First-principles data

beta-Co, neutral vacancy, 27 atoms per supercell, pure elements as reference by MEAM (force field) → energy of formation 1.56 eV [measured: Co (fcc, Fm-3m): vacancy formation energy 1.25 eV (polycrystal, 833 to 1333 K, inferred from quenched-in internal friction, attribution to single vacancies uncertain, quenching)]
double perovskite TaAlSr2O6, neutral Sr vacancy, 40 atoms per supercell, pure elements as reference by LAK (remark: doubtful: it includes the strain energy of another functional's geometry) → energy of formation 9.20 eV
GaAlZn3O6 (No. 160), neutral native Zn interstitial, 33 atoms per supercell, pure elements as reference by PBEsol (remark: doubtful: it includes the strain energy of another functional's geometry) → energy of formation 3.02 eV
Ti2ZrHfO8 (No. 6), neutral Zr-on-Ti antisite (site 1 of 2), 24 atoms per supercell, pure elements as reference by r²SCAN (remark: doubtful: it includes the strain energy of another functional's geometry) → energy of formation -0.82 eV
AlNb3C2 (No. 194), neutral Nb vacancy (3-fold site), 48 atoms per supercell, pure elements as reference by PBEsol → energy of formation 4.07 eV
Ti2HfGeO8 (No. 35), neutral O vacancy (site 2 of 4), 24 atoms per supercell, pure elements as reference by PBEsol → energy of formation 5.60 eV
ordered SnS1.5Te0.5 (No. 156), neutral S vacancy (site 1 of 3), 24 atoms per supercell, pure elements as reference by PBE+D3 → energy of formation 1.57 eV
ordered Ge0.5Si2.5N4 (No. 6), neutral Li in an interstitial position, 28 atoms per supercell, pure elements as reference by PBEsol → energy of formation 1.73 eV
Na6GeSe (P-6m2), neutral Na vacancy (9-fold site), 24-atom cell, from the pure elements by PBE → energy of formation 0.73 eV
ordered Si0.5Ge0.5 (No. 166), neutral Si-on-Ge antisite, 64-atom cell, Si-rich growth conditions by PBEsol → energy of formation 0.02 eV
Ni3PtSi4 (No. 6), neutral Ni vacancy (site 2 of 3), 32 atoms per supercell, pure elements as reference by r²SCAN (remark: doubtful: it includes the strain energy of another functional's geometry) → energy of formation 2.03 eV
Cu2O (Pn-3m), neutral Li interstitial, 24-atom cell, O-rich by vdW-DF-cx (remark: doubtful: it includes the strain energy of another functional's geometry) → energy of formation -0.51 eV
ordered Hf0.5Ti0.5 (No. 8), neutral Ti vacancy (site 1 of 3), 36-atom cell, Hf-rich growth conditions by PBEsol → energy of formation 1.87 eV
ordered TiS0.5Se1.5 (No. 156), neutral S vacancy, 24 atoms per supercell, pure elements as reference by LDA → energy of formation 3.39 eV
Ga7P4As3 (No. 146), neutral Ga vacancy (site 3 of 3), 42 atoms per supercell, pure elements as reference by PBEsol (remark: doubtful) → energy of formation 4.07 eV
GaSe, neutral Ga-on-Se antisite in a sheet, 36-atom cell, Se-rich growth conditions by PBEsol → energy of formation 4.21 eV
Al3GaCdZnO8 (No. 160), neutral F in an interstitial position, 28 atoms per supercell, pure elements as reference by SevenNet-0 (machine-learned potential) → energy of formation 0.98 eV
Mn2GaAlSn2 (P4mm), neutral Sn-on-Ga antisite, 24-atom cell, from the pure elements by SevenNet-l3i5 (machine-learned potential) → energy of formation 0.58 eV
IrRu2Nb (No. 123), neutral Ru-on-Ir antisite, 32 atoms per supercell, pure elements as reference by PBEsol → energy of formation 0.84 eV
Al5GaP2Sb4 (No. 8), neutral native Ga interstitial, 36 atoms per supercell, pure elements as reference by PBEsol → energy of formation 1.22 eV
TaSiAs (No. 129), neutral Si-on-Ta antisite, 24 atoms per supercell, pure elements as reference by optB88-vdW (remark: doubtful: it includes the strain energy of another functional's geometry) → energy of formation 4.36 eV
TaZr2C2N (No. 139), neutral N vacancy, 30 atoms per supercell, pure elements as reference by AM05 (remark: doubtful: it includes the strain energy of another functional's geometry) → energy of formation 2.58 eV
monoclinic NaOH, neutral O vacancy, 24 atoms per supercell, pure elements as reference by PBEsol → energy of formation 3.63 eV
MgTe (No. 216), neutral Li in an interstitial position, 32-atom cell, Mg-rich growth conditions by WC (remark: doubtful: it includes the strain energy of another functional's geometry) → energy of formation 1.04 eV